Simulation summary

- TiNb2AlC2 (space group P3m1, no. 156), neutral niobium vacancy (V_Nb) (site 1 of 4), 48-atom cell, μi = μi(pure element): DFT (PBE) (remark: doubtful: it includes the strain energy of another functional's geometry) formation energy 3.70 eV
- ZrTiSi2 (space group Pmn21, no. 31), neutral interstitial zirconium (Zr_i), 32-atom cell, μi = μi(pure element): DFT (PBE) formation energy 4.62 eV
- theta-Al2Cu (space group I4/mcm, no. 140), neutral aluminum vacancy (V_Al), supercell of 24 atoms, under aluminum-rich conditions: vdW-DF-C09 (remark: doubtful: it includes the strain energy of another functional's geometry) formation energy 1.55 eV
- cubic Laves phase YRh2, neutral rhodium vacancy (V_Rh), supercell of 24 atoms, under rhodium-rich conditions: DFT (r2SCAN) (remark: doubtful: it includes the strain energy of another functional's geometry) formation energy 2.36 eV
- W3Mo2Si10 (space group C2/m), neutral Si vacancy (next to 1 Mo, 5 Si and 4 W), 30-atom cell, from the pure elements: DFT (PBEsol) formation energy 3.11 eV
- MgHgZn3S5 (space group Cm, no. 8), neutral zinc vacancy (V_Zn) (site 1 of 3), 30-atom cell, μi = μi(pure element): MACE-MPA-0 (machine-learned potential) formation energy 3.63 eV
- Sc2Y3AlN6 (space group P2/m, no. 10), neutral nitrogen vacancy (V_N) (next to 4 Sc and 2 Y), 24-atom cell, μi = μi(pure element): DFT (PBE) formation energy 3.29 eV
- CuGaSSe (space group Cc, no. 9), neutral sulfur vacancy (V_S), in-plane biaxial strain of +0.75%, (001)-oriented ({001} in the tetragonal setting), supercell size 32 atoms, elemental reference states: PW91 (remark: doubtful: it includes the strain energy of another functional's geometry) formation energy 2.71 eV
- SnBiSbTe4 (space group R3m), neutral Te vacancy (next to 3 Bi), 28-atom cell, from the pure elements: rev-vdW-DF2 formation energy 1.59 eV
- Ge7SeTe6 (space group R3), neutral Ge vacancy (site 3 of 3), 28-atom cell, from the pure elements: DFT (r2SCAN) formation energy 0.34 eV
- C (space group Fmmm, no. 69), neutral hydrogen at an interstitial site (H_i), 24-atom cell, μi = μi(pure element): rev-vdW-DF2 formation energy 1.60 eV
- BaAuInAs2 (space group P3m1, no. 156), neutral gold-on-arsenic antisite defect (Au_As) (3-fold site), 30-atom cell, μi = μi(pure element): SevenNet-l3i5 (machine-learned potential) formation energy 0.56 eV
- delta-WN (space group P-6m2, no. 187), neutral tungsten vacancy (V_W), supercell of 36 atoms, under tungsten-rich conditions: SCAN (remark: doubtful: it includes the strain energy of another functional's geometry) formation energy -3.17 eV
- WMoTe4 (space group P-6m2, no. 187), neutral lithium at an interstitial site (Li_i), 24-atom cell, μi = μi(pure element): PET-OMat-S (machine-learned potential) (remark: doubtful: it includes the strain energy of another functional's geometry) formation energy -0.19 eV
- Ge3Si3N8 (space group R3, no. 146), neutral interstitial nitrogen (N_i), 28-atom cell, μi = μi(pure element): DFT (PBE) (remark: doubtful: it includes the strain energy of another functional's geometry) formation energy 3.75 eV
- GaInN2 (space group P3m1), neutral H interstitial, 36-atom cell, from the pure elements: DFT (LDA) (remark: doubtful: it includes the strain energy of another functional's geometry) formation energy 0.86 eV
- SiGe (space group P63mc, no. 186), neutral lithium at an interstitial site (Li_i), supercell of 32 atoms, under silicon-rich conditions: DFT (r2SCAN) formation energy 0.32 eV
- In2GaSb3 (space group P3m1, no. 156), neutral copper at an interstitial site (Cu_i), 24-atom cell, μi = μi(pure element): DFT (PBEsol) formation energy 1.22 eV
- GaAl4P5 (space group Cm, no. 8), neutral gallium-on-aluminum antisite defect (Ga_Al) (site 3 of 4), 30-atom cell, μi = μi(pure element): SevenNet-l3i5+D3(BJ) (machine-learned potential) formation energy 0.36 eV
- ZrRuP (space group P31m), neutral Ru-on-P antisite (next to 6 Ru and 3 Zr), 27-atom cell, from the pure elements: DFT (r2SCAN) formation energy 2.09 eV
- TiTa2NbC4 (space group P2/m), neutral Nb vacancy, 32-atom cell, from the pure elements: rSCAN (remark: doubtful: it includes the strain energy of another functional's geometry) formation energy 4.98 eV
- alpha-Ge3N4, neutral germanium vacancy (V_Ge) (site 2 of 2), supercell of 28 atoms, under nitrogen-rich conditions: WC (remark: doubtful: it includes the strain energy of another functional's geometry) formation energy 9.31 eV
- In2GaAlO6 (space group P-6m2, no. 187), neutral aluminum-on-indium antisite defect (Al_In), 30-atom cell, μi = μi(pure element): DFT (r2SCAN) (remark: doubtful: it includes the strain energy of another functional's geometry) formation energy -2.55 eV
- YSc2N3 (space group P-3m1), neutral Sc vacancy, 24-atom cell, from the pure elements: DFT (PBEsol) formation energy 9.96 eV
- WMo3Te8 (space group Pmm2, no. 25), neutral interstitial molybdenum (Mo_i), 24-atom cell, μi = μi(pure element): DFT (LDA) formation energy 3.00 eV
- GaAl5N6 (space group P3m1, no. 156), neutral gallium vacancy (V_Ga), 48-atom cell, μi = μi(pure element): DFT (PBEsol) formation energy 7.57 eV
- Cr2F5 (space group C2/c, no. 15), neutral chromium vacancy (V_Cr) (4-fold site), supercell of 28 atoms, under chromium-rich conditions: r2SCAN+rVV10 (remark: doubtful: it includes the strain energy of another functional's geometry) formation energy 2.62 eV
- SnSi4C5 (space group R3m, no. 160), neutral silicon vacancy (V_Si) (site 2 of 4), 30-atom cell, μi = μi(pure element): DFT (r2SCAN) (remark: doubtful: it includes the strain energy of another functional's geometry) formation energy 7.44 eV
- Cr2Se3 (space group R-3, no. 148), neutral chromium vacancy (V_Cr) (site 3 of 3), supercell of 30 atoms, under selenium-rich conditions: DFT (PBEsol) formation energy 0.50 eV
- Ga5AlAs4Sb2 (space group P1), neutral As vacancy (site 2 of 4), 24-atom cell, from the pure elements: DFT (LDA) formation energy 2.49 eV
- Ga4Se3S (space group P3m1, no. 156), neutral lithium at an interstitial site (Li_i), 32-atom cell, μi = μi(pure element): MACE-MPA-0+D3(BJ) (machine-learned potential) formation energy -1.45 eV
- beta-ThCl4, neutral chlorine vacancy (V_Cl), supercell of 30 atoms, under chlorine-rich conditions: DFT (LDA) (remark: doubtful: it includes the strain energy of another functional's geometry) formation energy 3.92 eV